DFT results

MACE-MPA-0 (machine-learned potential) gives MgHg3O4 (Cmcm) (remark: doubtful: it relaxed to a cell whose proportions differ from the given one's by over 8%) a lowest Γ-point phonon frequency excluding acoustic modes (imaginary reported as negative) of 20.70 cm-1.

DFT-HSE06 gives PtTiY (P4/nmm) a lowest Γ-point phonon frequency excluding acoustic modes (imaginary reported as negative) of 80.69 cm-1.

rSCAN gives Cu5Ca (F-43m) an enthalpy of formation of -0.03 eV atom⁻¹.

DFT (LDA) gives AuMo (Cmme) a density of states within about 0.2 eV of the Fermi energy of 0.675 states/eV per atom and a Fermi velocity averaged over the Fermi surface of 5.295 10⁵ m/s.

DFT-HSE06 predicts that InNa3I2Cl4 (P-1) has a first-shell Cl bond distance (max.) of 3.031 Å.

DFT-PBEsol predicts that Zn5Cd2STe6 (R3m) has an a of 4.299 Å, a c-axis lattice parameter of 74.27 Å, a theoretical density of 5.654 g cm⁻³ and a mean distance to the closest neighbouring atom of 2.599 Å.

PET-MAD-S 1.6 (machine-learned potential) gives Zr2N2Te (P6_3/mmc) (-2% biaxial strain in the (0001) plane) a V/N of 16.3 Å3/atom.

DFT-PBEsol gives Zn3Be3Te4Se2 (P1) (remark: doubtful: it relaxed to a cell whose proportions differ from the given one's by over 8%) an ε(0) of 9.9.

BEEF-vdW gives Al2ZnSiN4 (I-42m) (remark: without LO-TO splitting) a highest optical phonon frequency at Γ of 802 cm-1.

DFT-PBEsol predicts that V2TiZr3C6 (P3m1) has a second-order elastic constant C33 of 470.5 GPa, a second-order elastic constant C44 of 191.0 GPa, a Poisson's ratio (Hill) of 0.230, a longitudinal wave velocity of the polycrystalline aggregate of 8.846 km/s, a transverse wave speed c_T in a polycrystalline solid of 5.239 km/s and a Debye temperature from elastic constants of 779.2 K.

DFT-r2SCAN gives Au2HPS4 (P1) (+1% biaxial strain in the (001) plane) a strain energy per atom of 0.192 meV per atom and an average in-plane normal stress (+ tensile, − compressive) of 0.127 GPa.

DFT-r2SCAN predicts that barium aluminum niobate (Fm-3m) (at 3 GPa) (remark: without LO-TO splitting) has a highest optical phonon frequency at Γ of 779 cm-1.

r2SCAN+D3(BJ) gives Zr3S2Se4 (R3) a lowest Γ-point phonon frequency excluding acoustic modes (imaginary reported as negative) of 65.61 cm-1.

r2SCAN-L predicts that PtAg8 (I4/mmm) has a density of states within about 0.2 eV of the Fermi energy of 0.259 states/eV per atom.

DFT-r2SCAN gives In2Ga4AsP3BiSb (C2) a computed bandgap energy of 0.00 eV.

DFT-r2SCAN gives Al2GaPAs2 (I-4m2) (-1% uniaxial strain along [001]) a strain energy per atom of 0.589 meV per atom and a longitudinal stress in uniaxial tension (+) or compression (−) of -0.831 GPa.